Calculated properties

Q: What does DFT-HSE06 give for the (100) surface of BiAl2S4 [P4/nnc] (ending in 2 S over BiAl2, from the bulk band edges)?
A: The ionization potential is 7.17 eV.

Q: What does r²SCAN+U give for the (021) surface of KBaFeO3 [Cmce] (ending in BaFeO2 over K, from the bulk band edges)?
A: The ionization potential is 3.66 eV.

Task: estimate the DFT-r2SCAN result for the (100) facet of CrK2O4 [Pnma] (KO-terminated, with K beneath, from the bulk band edges).
Answer: ionization potential 5.92 eV

Q: What does DFT-r2SCAN give for the (001) facet of HfO6PtSr2 [P21/c] (terminated by 2 O, with PtHf beneath, from the bulk band edges)?
A: The ionization potential is 5.41 eV.

Q: What does DFT-HSE06 give for the (010) facet of O2Si [Cc] (O-terminated, with Si beneath, from the bulk band edges)?
A: The ionization potential is 10.41 eV.
In the lab, O2Si (amorphous) shows an ionisation energy of 9.4 eV.

Task: estimate the r²SCAN+rVV10 result for the (11-1) facet of As2K3S8Sm [C2/c] (K-terminated, with half a layer of K and 3 S beneath, from the bulk band edges) (remark: 4f levels left out).
Answer: ionization potential 4.47 eV

Q: What does DFT-HSE06 give for the (011) facet of HfLa2Se5 [Pnma] (La-terminated, with Se beneath, from the bulk band edges)?
A: The ionization potential is 4.54 eV.

Task: estimate the r²SCAN+rVV10 result for the (100) surface of Sr(H2PO2)2 [C2/c] (ending in 2 H over P, from the bulk band edges).
Answer: ionization potential 6.28 eV